DFT results

- Rb₂PdBr₄ in P4/mmm, No. 123: r²SCAN+rVV10 with independent particles and HSE06's gap, at long wavelengths long-wavelength birefringence in the independent-particle approximation 0.240, long-wavelength refractive index (IPA) 1.79
- Li2Ge3ON4 in Cm: r²SCAN+rVV10 with independent particles and HSE06's gap, at long wavelengths long-wavelength birefringence in the independent-particle approximation 0.029, long-wavelength refractive index (IPA) 2.07
- Sn₂TeSe in Pmn2₁, No. 31: r²SCAN with independent particles and G0W0's gap, at long wavelengths long-wavelength birefringence in the independent-particle approximation 0.358, long-wavelength refractive index (IPA) 4.06
- Sb₂O₃ in Pccn, No. 56: r²SCAN with independent particles and HSE06's gap, at long wavelengths long-wavelength birefringence in the independent-particle approximation 0.154, long-wavelength refractive index (IPA) 2.16; vs experiment: size of the birefringence = 0.17 (valentinite, single crystal), refractive index = 2.35 (valentinite, at 589 nm, anisotropic crystal)